Computed values

compound & space group & case & method & remark & substitution energy [eV] \\
\hline
Cu2ZnSnSSe3 & P1 & sulfur-site bromine (BrS), 1 in 4 & optB86b-vdW & doubtful: it includes the strain energy of another functional's geometry & 0.4 \\
W7Mo & R-3m & molybdenum-site tantalum (TaMo), 1 in 4 & PET-OMAD-S (machine-learned potential) & - & -0.3 \\
ScAgSnS4 & Imma & Se substituting for S (next to 1 Ag, 1 Sc and 2 Sn), 1 in 16 & optB88-vdW & doubtful: it includes the strain energy of another functional's geometry & 0.4 \\
WMo3CrC5 & Amm2 & chromium-site copper (CuCr), 1 in 5 & optPBE-vdW & doubtful: it includes the strain energy of another functional's geometry & 3.5 \\
Au4In2SnSb & I4/mmm & tin-site lead (PbSn), 1 in 4 & PBEsol & - & 0.4 \\
Al6BP7 & R3m & phosphorus-site selenium (SeP) (site 4 of 7), 1 in 21 & r2SCAN & - & 0.8 \\
fluorite-type NiSi2 & - & nickel-site rhenium (ReNi), 1 in 8 & r2SCAN+rVV10 & - & 1.2 \\
Ta & Im-3m & Co substituting for Ta, 1 in 32 & r2SCAN & doubtful & 0.2 \\
Cr3N2 & C2/m & P substituting for N (site 2 of 3), 1 in 18 & MACE-MPA-0 (machine-learned potential) & - & 0.6 \\
Ag3BiSe4 & I-42m & silver-site magnesium (MgAg) (site 1 of 2), 1 in 12 & HSE06 & - & -2.3 \\
Ca2RuIr3Si4 & P-4m2 & ruthenium-site palladium (PdRu), 1 in 4 & LDA & doubtful: it includes the strain energy of another functional's geometry & -0.4 \\
A15 Mo3Si & Pm-3n & Ni substituting for Mo, 1 in 24 & PBEsol & - & 1.2 \\
Sn2OF5 & C2/m & oxygen-site bromine (BrO), 1 in 4 & LDA & doubtful: it includes the strain energy of another functional's geometry & 4.4 \\
ZrTi3Pt4Si4 & Pm & titanium-site magnesium (MgTi) (site 1 of 3), 1 in 6 & r2SCAN & - & 1.4 \\
Hf5Ge3 & P63/mcm & hafnium-site ruthenium (RuHf) (15-fold site), 1 in 20 & HSE06 & - & 1.7 \\
TaNb4VC3 & P3m1 & O substituting for C (next to 3 Nb and 3 V), 1 in 12 & r2SCAN+rVV10 & - & -2.4 \\
WAl3 & Pmm2 & Mn substituting for W, 1 in 8 & r2SCAN+rVV10 & doubtful: it includes the strain energy of another functional's geometry & -0.2 \\
infinite-layer SrCuO2 & - & copper-site tin (SnCu), 1 in 8 & vdW-DF3-opt1 & doubtful: it includes the strain energy of another functional's geometry & -1.1 \\
NbAuAl & P-6m2 & Ge substituting for Al, 1 in 12 & HSE06 & doubtful: it includes the strain energy of another functional's geometry & 0.5 \\
Cs2K2ZnSb2 & R-3m & antimony-site tellurium (TeSb), 1 in 8 & PET-OMat-S (machine-learned potential) & - & -0.8 \\
HgIn4P4S & R3m & sulfur-site selenium (SeS), 1 in 4 & PET-OMat-S (machine-learned potential) & - & 0.0 \\
Cd3Zn4O7 & Cm & Ga substituting for Zn (site 1 of 4), 1 in 12 & BEEF-vdW & doubtful: it includes the strain energy of another functional's geometry & -0.7 \\
BeZnSe2 & P-4m2 & S substituting for Se, 1 in 16 & r2SCAN+rVV10 & - & -0.5 \\
Ga8P3As5 & Cm & phosphorus-site selenium (SeP) (site 3 of 3), 1 in 6 & r2SCAN & doubtful & 0.7 \\